According to r2SCAN, CdZn2SiAs2S2 in P-4m2 has a ΔE_f of -0.5 eV atom⁻¹.
According to r²SCAN+rVV10, SrCa2GeI2 in C2/m has a ΔE_f of -1.3 eV atom⁻¹.
According to r2SCAN, niobium tungsten boride (Nb2WB2) in P4/mbm has a ΔE_f of -0.7 eV atom⁻¹.
According to r²SCAN+rVV10, calcium magnesium cadmium oxide (Ca5MgCd4O10) in C2/m has a ΔE_f of -2.5 eV atom⁻¹.
At the PBEsol level, Ti7C6Te in P63/mmc shows a ΔE_f of -0.8 eV atom⁻¹.
At the r²SCAN+rVV10 level, cadmium telluride (CdTe) in Pbca shows a ΔE_f of -0.5 eV atom⁻¹. When CdTe (F-43m) is measured, the formation enthalpy is -24 kcal/mol (300 K).
According to r2SCAN, ZrTe2O8 in P21 (non-spin-polarized) has a ΔE_f of -1.7 eV atom⁻¹.
According to r2SCAN, intermetallic Ni2Pt3Ag2 in I4/mmm has a ΔE_f of -0.1 eV atom⁻¹.
According to r2SCAN, Ta3Re in Fm-3m has a ΔE_f of -0.2 eV atom⁻¹.
At the HSE06 level, KCuSe in P63/mmc shows a ΔE_f of -0.8 eV atom⁻¹.
At the r2SCAN level, Li24BeZn7P4 in P3m1 shows a ΔE_f of -0.4 eV atom⁻¹.
According to r2SCAN, hafnium nitride (Hf7N8) in Fm-3m has a ΔE_f of -1.9 eV atom⁻¹.
According to r2SCAN, W18O53(O2) in P-1 has a ΔE_f of -2.3 eV atom⁻¹.
According to r2SCAN, intermetallic Sc6Pd16Al7 in Fm-3m has a ΔE_f of -0.9 eV atom⁻¹.
At the r2SCAN level, MgRhIr2O8 in Immm shows a ΔE_f of -1.2 eV atom⁻¹.
At the r²SCAN+D4 level, H2Si2O3 in Ccc2 shows a ΔE_f of -1.9 eV atom⁻¹.